Computed values

a-In–Ga–Zn–O with cation ratio In:Ga:Zn = 4:1:1, Zn atom (bonded to 4 O; 2.46 Å from the defect) at an O vacancy holding two H (charge +2; as one H on metal and a hydroxyl; the missing O was bonded to 3 In and 1 Zn; nearest metals In at 2.1 Å, In at 2.3 Å, Zn at 2.3 Å, In at 2.6 Å and Ga at 3.3 Å) by LAK on r2SCAN geometries (remark: such values missed their lab check; a learned potential made the glass; the sign means little, as η is near 1) -> ⁶⁷Zn quadrupolar coupling constant C_Q 19.5 MHz
Co(CH2N5)(OH)(H2O)4⁺ (aq), octahedral, singlet, ligand bound by 1 ring N; ligand, in any protonation state: 5-aminotetrazolate by ωB97M-V/SMD//B3LYP-D4 with no outer waters (remark: a structure keeps a stray imaginary mode) -> Co–N(ring) WBI 0.47, WBI(Co–OH) 0.61, smallest WBI between Co and a coordinated water molecule 0.23, largest Co–water Wiberg bond order 0.34
bare GaN(10-10), etch step CF3I(g) → CF3 (on 1 Ga) + I (on 1 Ga), where the CF3 is held only through its F, with no bond from its C to the surface (CF3I breaking its C-I bond), 0.99 nm² cell by HSE06-D3(BJ)//r2SCAN+rVV10 (remark: not checked against measurements) -> E(TS) − E(adsorbed reactants) 1.33 eV, ETS (relative to separated reactants) 0.25 eV, overall Ea (max. rise from any state to a later state) 1.33 eV
ZrN (space group No. 225), helium trapped by the nitrogen vacancy, 3 Zr and 3 N around He, counting the energy to form the vacancy, He dissolved from its own gas, removed N placed in a pure N reservoir by r2SCAN+rVV10 on rescaled r2SCAN geometries (remark: not checked against measurements) -> solution energy without ZPE correction 6.76 eV, solution energy including r2SCAN zero-point energy 6.86 eV
hexagonal BN, aluminum–oxygen defect pair (AlB–ON), at the measured lattice, charge 0, spin 1/2, about Cs symmetry, nucleus: N with 3 B at 1.45 to 1.51 Å and 1 Al at 2.26 Å, 1.51 Å from the atom with the most spin by r2SCAN on HSE06 geometries -> ¹⁴N NQCC 0.82 MHz, atomic spin population (Voronoi partitioning) 0.087 electrons
the gas-phase protolysis BBr2OH + H2O → BBr(OH)2 + HBr by ωB97X-D3(BJ) -> distance between the B and Br atoms of the reacting bond in the first reactant 1.92 angstrom, B–Br Mayer bond order in the first reactant (reacting bond) 1.28, Hirshfeld atomic charge on boron in reactant 1 0.18 e, internuclear distance of the reacting H–O bond in the second reactant 0.96 angstrom, second-reactant Mayer bond order for the H–O bond that undergoes reaction 1.00
RhSi (space group No. 62), sodium diffusion via vacancies, substitutional on the Si site, paired with a Si vacancy, b < a < c setting, chemical potentials limited by the elemental phases or spontaneous vacancy formation, competing compounds neglected by r²SCAN (remark: this method missed its lab check; diffusion in real samples may be far faster) -> activation energy of diffusion with equilibrium vacancies, Rh-rich 2.02 eV, activation energy of diffusion with equilibrium vacancies, Si-rich 3.71 eV
Ta2AlC (space group No. 194), interstitial fluorine diffusion by RPBE on rescaled r2SCAN geometries (remark: not checked against measurements) -> Em (3D diffusion, without ZPE) 7.75 eV, 3D diffusion barrier with r2SCAN zero-point correction 7.78 eV